Calculated properties

| formula | symmetry | method | volume [Å^3/atom] |
|---|---|---|---|
| C11H5AuCl2F5N | P-1 | r2SCAN+rVV10 | 12.7 |
| ε-NiIn | P6/mmm | r2SCAN | 17.0 |
| Rb2Li2HfS4 | C2/m | r2SCAN | 22.6 |
| intermetallic PrAuSn | P6₃/mmc, no. 194 | r2SCAN | 26.0 |
| intermetallic Ba₈RhAu₂Sn | P2/m, no. 10 | r2SCAN | 49.2 |
| BaEuAsI | R3m | r2SCAN+rVV10 | 36.6 |
| Ca₂ScIr₄Ge₃ (calcium scandium iridium germanide) | P-4m2, no. 115 | r2SCAN | 18.5 |
| intermetallic BaMg₆In₂ | P4/mmm, no. 123 | r2SCAN | 26.7 |
| CuAs (copper arsenide) | P6₃/mmc, no. 194 | r2SCAN | 15.8 |
| Mo3Rh6Pt | P21/m | r2SCAN | 14.3 |
| AgCd₂PaO₆ (silver cadmium protactinium oxide) | C2/m, no. 12 | r2SCAN | 14.7 |
| CsPdPS₄ | I4/mcm, no. 140 | r2SCAN+rVV10 | 31.6 |